Calculated properties

Within DFT-r2SCAN, hydrogen in an interstitial position in ordered IrGa0.25Al0.75 [I4/mmm, #139] is found to have a binding energy of one added H atom of -1.16 eV, a volume that one added H atom takes up of 4.6 Å³ and a change of the cell's net moment with one H atom added of 0.00 μB. Within DFT-r2SCAN, hydrogen in an interstitial position in Li9Rh11Ga24 [C2/m, #12] is found to have a binding energy of one added H atom of -0.30 eV, a volume that one added H atom takes up of 3.1 Å³ and a change of the cell's net moment with one H atom added of 0.00 μB. Within DFT-r2SCAN, hydrogen in an interstitial position in LaCuGa3 [I4mm, #107] is found to have a binding energy of one added H atom of -0.27 eV, a volume that one added H atom takes up of 3.2 Å³ and a change of the cell's net moment with one H atom added of 0.00 μB. Hydrogen in an interstitial position in Ni6InSb [I4/mmm, #139] was studied in DFT-r2SCAN, where its binding energy of one added H atom equals 0.54 eV, its volume that one added H atom takes up equals 1.0 Å³ and its change of the cell's net moment with one H atom added equals -1.15 μB. Hydrogen in an interstitial position in MgRh2Ge [Fm-3m, #225] was studied in DFT-PBEsol, where its binding energy of one added H atom equals -0.73 eV, its volume that one added H atom takes up equals 5.5 Å³ and its change of the cell's net moment with one H atom added equals 0.00 μB. Hydrogen in an interstitial position in LaB6 [Pm-3m, #221] was studied in DFT-r2SCAN, where its binding energy of one added H atom equals -1.46 eV, its volume that one added H atom takes up equals 3.4 Å³ and its change of the cell's net moment with one H atom added equals 0.00 μB. Hydrogen in an interstitial position in DyCoGa5 [P4/mmm, #123] was studied in DFT-r2SCAN (remark: 4f moments left out), where its binding energy of one added H atom equals -0.63 eV, its volume that one added H atom takes up equals 4.8 Å³ and its change of the cell's net moment with one H atom added equals 0.00 μB. Within DFT-r2SCAN, hydrogen in an interstitial position in Ti2WB6 [R-3m, #166] is found to have a binding energy of one added H atom of -2.35 eV, a volume that one added H atom takes up of 2.6 Å³ and a change of the cell's net moment with one H atom added of 0.00 μB. Hydrogen in an interstitial position in Pd9Tl2Pb [I4mm, #107] was studied in DFT-r2SCAN, where its binding energy of one added H atom equals 0.35 eV, its volume that one added H atom takes up equals 2.3 Å³ and its change of the cell's net moment with one H atom added equals 0.00 μB. Hydrogen in an interstitial position in TiNbMoB6 [P-6m2, #187] was studied in DFT-r2SCAN, where its binding energy of one added H atom equals -2.21 eV, its volume that one added H atom takes up equals 3.3 Å³ and its change of the cell's net moment with one H atom added equals 0.94 μB. Within DFT-r2SCAN, hydrogen in an interstitial position in Zr2Pt2GaAs [I-42d, #122] is found to have a binding energy of one added H atom of -1.19 eV, a volume that one added H atom takes up of 1.5 Å³ and a change of the cell's net moment with one H atom added of 0.00 μB. Hydrogen in an interstitial position in Ti2RhGa8 [P4/mmm, #123] was studied in DFT-r2SCAN, where its binding energy of one added H atom equals -0.95 eV, its volume that one added H atom takes up equals 13.0 Å³ and its change of the cell's net moment with one H atom added equals 0.00 μB.